Calculated properties

compound & symmetry & case & method & remark & E_vac − E_VBM [eV] \\
\hline
SnGeO3 & No. 148 & two-dimensional crystal, number of layers: 1 & r2SCAN+rVV10 & - & 5.9 \\
Cu2CrS4 & No. 121 & two-dimensional crystal, 3 layers thick & r2SCAN+rVV10 & - & 5.6 \\
Bi3GaO6(001) slab & No. 14 & thickness t = 16.2 Å & TASK & doubtful: the cells may differ in a second way, such as a distortion that only some of them made, so their differences needn't come from the stated change & 4.9 \\
SnGe3 & I-42d & (110) surface, 10.4 Å film, hydrogen-capped & r²SCAN & - & 4.5 \\
α-rhombohedral B(10-11) slab & - & thickness t = 4.0 Å & DFT-LDA & - & 5.4 \\
Hf4TiSSe9 & - & neutral Ti(Hf) center (site 2 of 4) in a sheet, supercell of 30 atoms & r²SCAN & - & 5.9 \\
SrI2 & No. 166 & two-dimensional crystal, number of layers: 1 & rVV10 & - & 6.9 \\
PdSeO3 & - & P(O) center (3-fold site) in a sheet, site fraction 1/18 & vdW-DF-C09 & doubtful & 4.8 \\
NaCaP & F-43m & (110) surface, 14.2 Å film & sX-LDA & - & 4.2 \\
KIrS2(11-20) slab & No. 166 & thickness t = 7.4 Å & mBEEF & - & 3.8 \\
SbSeCl & - & S(Se) center in a sheet, site fraction 1/10 & HISS & - & 6.7 \\
In4AlAs5(100) slab & No. 82 & thickness t = 19.0 Å & r²SCAN & - & 4.9 \\
KNa2P & Pmmn & (100) surface, 9.8 Å film & GGA-PBEsol & - & 3.1 \\
Mg3BN3 & P4/mmm & (110) surface, 10.9 Å film & r²SCAN & - & 3.8 \\
CsRbO(11-20) slab & No. 160 & thickness t = 8.2 Å & r²SCAN & - & 2.0 \\
MgSn3O4 & - & sheet & GGA-PBEsol & - & 5.0 \\